| compound | case | method | remark | result |
|---|---|---|---|---|
| BuOH adsorbed on bare monoclinic WO3(001) | coverage 0.92 per nm², intact | rev-vdW-DF2//r2SCAN+rVV10 | - | E<sub>slab</sub>+ads − E<sub>slab</sub> − E<sub>ads</sub>,free -1.33 eV |
| InMe3 adsorbed on fluorinated monoclinic HfO2(-111), with 18.3 F per nm² | molecular adsorption, coverage 0.76 nm⁻² | RPA+rSE@PBEsol//r2SCAN+rVV10 | not checked against measurements; partly dissociated, with a bond stretched by over 18%; the surface is metastable, as it has a lower form; at best metastable, as a reacted form is lower in r2SCAN+rVV10; a bond of the surface opens | E<sub>slab</sub>+ads − E<sub>slab</sub> − E<sub>ads</sub>,free -0.93 eV |
| Ir(111) with adsorbed CH<sub>3</sub>CH<sub>2</sub>I | - | rev-vdW-DF2 | this method missed its lab check | chemisorption or physisorption energy (negative if bound) -1.17 eV; ΔE<sub>f</sub> (vs. CH<sub>4</sub>(g), HI(g), H<sub>2</sub>(g)) 0.06 eV |
| HN(CH<sub>3</sub>)<sub>2</sub> adspecies on the Si termination of Mo<sub>5</sub>Si<sub>3</sub>(110) | - | r2SCAN+rVV10//rev-vdW-DF2 | the same calculation in rev-vdW-DF2 missed its lab check | chemisorption or physisorption energy (negative if bound) -1.18 eV; ΔE<sub>f</sub> (vs. CH<sub>4</sub>(g), NH<sub>3</sub>(g), H<sub>2</sub>(g)) 0.93 eV |
| HfCp2Cl2 adsorbed on amorphous SiO2 with 4.1 OH per nm² | coverage 0.69 per nm², intact | HSE06-D3//r2SCAN+rVV10 | the same calculation in r2SCAN+rVV10 missed its lab check; one small patch, and a learned potential made the glass; the surface is metastable, as it has a lower form | E<sub>slab</sub>+ads − E<sub>slab</sub> − E<sub>ads</sub>,free -1.44 eV |
| TiCl4 adsorbed on GaAs(100)-(2×2), ending in As-S pairs | molecular adsorption, coverage 0.78 nm⁻² | rev-vdW-DF2//r2SCAN+rVV10 | not checked against measurements | E<sub>slab</sub>+ads − E<sub>slab</sub> − E<sub>ads</sub>,free -0.56 eV |
| Co2(CO)8 adsorbed on hydroxylated α-Al2O3(0001), with 15.3 bridging OH per nm² | coverage 0.73 per nm², intact | ωB97M-V//r2SCAN+rVV10 | not checked against measurements | E<sub>slab</sub>+ads − E<sub>slab</sub> − E<sub>ads</sub>,free -0.62 eV |
| AlH(CH3)2 adsorbed on Al/Sc-terminated Al3Sc(111) precovered with 16.4 Al per nm² | 1.16 nm² cell | r2SCAN+rVV10//rev-vdW-DF2 | the same calculation in rev-vdW-DF2 missed its lab check on clean surfaces; the surface itself rearranges; the layer rearranges into a lower form than its reference; an adsorbed state may be short-lived | chemisorption or physisorption energy (negative if bound) -1.61 eV; ΔE<sub>ads</sub> relative to the clean surface (positive = weaker adsorption) 0.20 eV |
| HfCp2Me2 adsorbed on diamond(100)-(2×1), with one H on each dimer atom | molecular adsorption, coverage 0.99 nm⁻² | rev-vdW-DF2//r2SCAN+rVV10 | not checked against measurements | E<sub>slab</sub>+ads − E<sub>slab</sub> − E<sub>ads</sub>,free -0.52 eV |
| bare 4H-SiC(11-20) with adsorbed SiH<sub>4</sub> | molecular adsorption, coverage 0.93 nm⁻² | rev-vdW-DF2//r2SCAN+rVV10 | the same calculation in r2SCAN+rVV10 missed its lab check; at best metastable, as a reacted form is lower in r2SCAN+rVV10 | E<sub>slab</sub>+ads − E<sub>slab</sub> − E<sub>ads</sub>,free -0.57 eV |
| HCl adsorbed at the hydroxylated (111) facet of bixbyite-structured Y<sub>2</sub>O<sub>3</sub> bearing 3.1 bridging OH groups per nm² | molecular adsorption, coverage 0.52 nm⁻² | r2SCAN+rVV10 | not checked against measurements; at best metastable, as a reacted form is lower in r2SCAN+rVV10 | E<sub>slab</sub>+ads − E<sub>slab</sub> − E<sub>ads</sub>,free -0.36 eV |
| Me2AlCl on H-terminated Si(111) (one H per top-layer Si atom) | molecular adsorption, coverage 0.87 nm⁻² | ωB97M-V//r2SCAN+rVV10 | not checked against measurements; counts from the monomer, though the vapour can be largely dimers | E<sub>slab</sub>+ads − E<sub>slab</sub> − E<sub>ads</sub>,free -0.48 eV |